First-principles data

crystal	space group	case	method	remark	result
4H-SiC	P63mc	Ge on Si's site next to a vacancy of C, on the hexagonal site of Si and the quasi-cubic site of C, net spin 1 μB at charge -1 and 0 μB at charge -2	DFT-HSE06	-	generalized coordinate change ΔQ, charge states -1/-2 2.87 amu^½ Å; peak atomic displacement for the -1/-2 charge-state pair 0.38 angstrom
zinc-blende GaAs	F-43m	interstitial Pt, net spin 1 μB at charge +1 and 0 μB at charge 0	DD-r2SCAN	-	generalized coordinate change ΔQ, charge states +1/0 5.37 amu^½ Å; peak atomic displacement for the +1/0 charge-state pair 0.29 angstrom
bixbyite indium(III) oxide	Ia-3	V_{In}-Ga_{In} complex, at In sites with 6 O neighbors (average 2.19 Å) and 6 O neighbors (average 2.19 Å), spin moment 2 μB in the +1 charge state and 1 μB in the 0 charge state	HISS	the same atoms are lower as another defect	generalized coordinate change ΔQ, charge states +1/0 3.10 amu^½ Å; peak atomic displacement for the +1/0 charge-state pair 0.17 angstrom
Si (silicon)	-	Si_{i}-B_{Si} complex, total magnetization (μB): 1 for q = 0, 0 for q = -1	DD-r2SCAN	one charge is never the lowest (negative U)	generalized coordinate change ΔQ, charge states 0/-1 2.10 amu^½ Å; peak atomic displacement for the 0/-1 charge-state pair 0.25 angstrom
InGaZnO4 (IGZO)	P2/m	H_{i}-N_{O} complex, ordered-cation cell, O site, neighbours 2 Ga + 2 Zn, d_avg = 2.03 Å, M = 1 μB (q = +1), M = 0 μB (q = 0), metastable at q = 0	DD-r2SCAN	one charge is never the lowest (negative U); the pair isn't bound at some charges	generalized coordinate change ΔQ, charge states +1/0 4.86 amu^½ Å; peak atomic displacement for the +1/0 charge-state pair 0.42 angstrom
ordered Hf0.5Zr0.5O2	Pc	V_{O}-Sc_{Hf} complex, O site, 2 Hf + 2 Zr neighbours at a mean 2.19 Å, net moment 1 μB at charge -2 and 0 μB at charge -3, metastable form at charge -3	DD-r2SCAN	the pair isn't bound at some charges	generalized coordinate change ΔQ, charge states -2/-3 1.83 amu^½ Å; peak atomic displacement for the -2/-3 charge-state pair 0.11 angstrom
MgO (magnesium oxide)	-	N_{O} center, total magnetization (μB): 1 for q = +4, 0 for q = +3	DFT-HSE06	it has rearranged away from the named sites; an unsure charge correction	generalized coordinate change ΔQ, charge states +4/+3 1.52 amu^½ Å; peak atomic displacement for the +4/+3 charge-state pair 0.18 angstrom